Computed values

| Crystal | Space group | System | lab value | Method | Remark | Result |
|---|---|---|---|---|---|---|
| L12 NbCo3 | Pm-3m, No. 221 | - | NbCo3 (phase not stated): formation enthalpy = -14.1 kcal/mol, or -0.153 eV/atom (298 K) | PBE | doubtful: it includes the strain energy of another functional's geometry | ΔE_f -0.17 eV atom⁻¹ |
| Hf3Zr2S10 | C2/m, No. 12 | - | - | HSE06@PBE | - | computed VBM–CBM gap 1.90 eV |
| W2Ga5(100) surface | P4/mbm, No. 127 | 4.5 Å thick film | - | PBE | - | electronic DOS in a window of about ±0.2 eV centered on the Fermi energy 0.406 states/eV per atom |
| body-centered cubic gold(110) surface | - | 11.7 Å thick film | Au (fcc, Fm-3m): mean surface energy = 1.4 J/m² (solid surface tension) | PBE | - | surface energy γ 0.76 J/m^2 |